r2SCAN+rVV10 predicts that Pm-3m LiTl(110) on R-3m LiPb(01-12) has a work of separation W_sep of 1.14 J/m2, a d_min (film–substrate) of 2.98 Å and a ΔΦ (LiTl relative to LiPb) of -0.257 eV. r2SCAN+rVV10 predicts that Nowotny–Juza LiZnP (110) on top of orthorhombic perovskite YScO3 (100), fit 2 has a work of separation W_sep of 1.35 J/m2, a d_min (film–substrate) of 1.89 Å and a potential step due to the interface dipole of 0.464 eV. r2SCAN+rVV10 predicts that tetragonal CoPt (100) on top of orthorhombic PtSi (101) has a work of separation W_sep of 3.78 J/m2, a d_min (film–substrate) of 2.36 Å and a ΔΦ (CoPt relative to PtSi) of -0.430 eV. r2SCAN+rVV10 gives B1 CdO (100) on top of cubic SrTiO3 (110), fit 2 a work of separation W_sep of 1.06 J/m2, a d_min (film–substrate) of 1.85 Å and a potential step due to the interface dipole of -1.10 eV. r2SCAN+rVV10 predicts that Pm-3m Ti3AlN(100) on Immm Rb2PtS2(001) (remark: this method failed a lab check: work of separation) has a work of separation W_sep of 0.382 J/m2. r2SCAN+rVV10 gives Im-3m Ta(110) on I41/a CaWO4(001), fit 2 (remark: this method failed a lab check: work of separation) a work of separation W_sep of 1.92 J/m2. r2SCAN+rVV10 predicts that Pbcm CaNb2O4(010) on Pnma SrCO3(001) has a work of separation W_sep of 1.91 J/m2, a d_min (film–substrate) of 2.32 Å and a potential step due to the interface dipole of 1.06 eV. r2SCAN+rVV10 gives cubic SrO (100) on top of cubic AlAs (110), fit 2 a work of separation W_sep of 0.705 J/m2, a d_min (film–substrate) of 1.76 Å and a potential step due to the interface dipole of -2.23 eV. r2SCAN+rVV10 predicts that tetragonal BaSe3 (100) on top of cubic ZnTe (111)B has a work of separation W_sep of 0.682 J/m2, a d_min (film–substrate) of 2.42 Å and a potential step due to the interface dipole of -0.385 eV. r2SCAN+rVV10 gives rhombohedral Bi (0001) on top of tetragonal WSi2 (110) a work of separation W_sep of 1.50 J/m2, a d_min (film–substrate) of 2.81 Å and a ΔΦ (Bi relative to WSi2) of -0.214 eV. r2SCAN+rVV10 gives tetragonal MoB (001) on top of defect chalcopyrite ZnIn2Te4 (100) (remark: this method failed a lab check: work of separation) a work of separation W_sep of 1.15 J/m2. r2SCAN+rVV10 predicts that B3 AlSb (111)B on top of hexagonal MoSe2 (0001) has a work of separation W_sep of 0.256 J/m2, a d_min (film–substrate) of 3.69 Å and a potential step due to the interface dipole of 0.140 eV. r2SCAN+rVV10 predicts that matlockite-type BaHCl (001) on top of HfO2 (001) [Pbca] has a work of separation W_sep of 0.948 J/m2, a d_min (film–substrate) of 2.59 Å and a potential step due to the interface dipole of -1.05 eV. r2SCAN+rVV10 predicts that tetragonal Co2B (110) on top of cubic TiN (100), fit 2 has a work of separation W_sep of 2.93 J/m2, a d_min (film–substrate) of 1.95 Å and a ΔΦ (Co2B relative to TiN) of 2.05 eV. r2SCAN+rVV10 predicts that orthorhombic AgCu2PS4 (010) on top of rhombohedral GeSb2Te4 (0001) has a work of separation W_sep of 0.276 J/m2, a d_min (film–substrate) of 3.52 Å and a potential step due to the interface dipole of 0.0531 eV. r2SCAN+rVV10 predicts that P63cm YInO3(10-10) on F-43m ScPtSb(100) has a work of separation W_sep of 1.94 J/m2, a d_min (film–substrate) of 1.91 Å and a potential step due to the interface dipole of -0.881 eV. r2SCAN+rVV10 gives cubic CoCr2O4 (110) on top of orthorhombic CaZrO3 (001) a work of separation W_sep of 2.63 J/m2, a d_min (film–substrate) of 1.91 Å and a potential step due to the interface dipole of 1.34 eV. r2SCAN+rVV10 gives orthorhombic PdGe (101) on top of hexagonal Ru (10-10) a work of separation W_sep of 3.81 J/m2, a d_min (film–substrate) of 2.38 Å and a ΔΦ (PdGe relative to Ru) of 0.00844 eV. r2SCAN+rVV10 gives Fm-3m Cu(111) on P-3c1 Mg4Nb2O9(0001), fit 2 (remark: this method failed a lab check: work of separation) a work of separation W_sep of 0.741 J/m2. r2SCAN+rVV10 predicts that body-centered cubic Na (111) on top of trigonal NiTe2 (0001) has a work of separation W_sep of 1.07 J/m2, a d_min (film–substrate) of 3.06 Å and a ΔΦ (Na relative to NiTe2) of -2.03 eV. r2SCAN+rVV10 predicts that tetragonal Ta2Se (001) on top of hexagonal GaN (11-20) (remark: this method failed a lab check: work of separation) has a work of separation W_sep of 0.425 J/m2. r2SCAN+rVV10 gives tetragonal Ca3BN3 (110) on top of orthorhombic SrCaSn (001) a work of separation W_sep of 1.21 J/m2, a d_min (film–substrate) of 2.46 Å and a potential step due to the interface dipole of -0.878 eV. r2SCAN+rVV10 gives trigonal Co2AlSi2 (01-11) on top of cubic Na2S (110), fit 4 (remark: this method failed a lab check: work of separation) a work of separation W_sep of 0.757 J/m2. r2SCAN+rVV10 predicts that orthorhombic Ge2ON2 (110) on top of hexagonal ZnO (11-20) has a work of separation W_sep of 2.24 J/m2, a d_min (film–substrate) of 1.80 Å and a potential step due to the interface dipole of 0.302 eV.